First-principles data

| Formula | Space group | Method | Calculated minimum direct band gap [eV] |
|---|---|---|---|
| LaTlCs2Cl6 | Fm-3m | RPBE | 4.003 |